DFT results

- tetragonal manganese nitride Mn<sub>4</sub>N<sub>3</sub> (space group #139), Sn<sub>Mn</sub> (5-fold site), 1 out of 20: optB86b-vdW (remark: doubtful: it includes the strain energy of another functional's geometry) substitution energy E<sub>sub</sub> 2.8 eV
- trigonal Ga<sub>3</sub>As<sub>2</sub>Sb (space group #157), Te<sub>As</sub> (site 2 of 2), 1 out of 12: PET-MAD-S 1.6 (machine-learned potential) substitution energy E<sub>sub</sub> 0.2 eV
- orthorhombic intermetallic Rh<sub>3</sub>CuAl<sub>4</sub> (space group #47), Li<sub>Cu</sub>, 1 out of 4: GGA-PBEsol substitution energy E<sub>sub</sub> 0.0 eV
- tetragonal Bi<sub>2</sub>O<sub>2</sub>Te (space group #139), Gd<sub>Bi</sub>, 1 out of 10: MACE-MPA-0 (machine-learned potential) substitution energy E<sub>sub</sub> -4.9 eV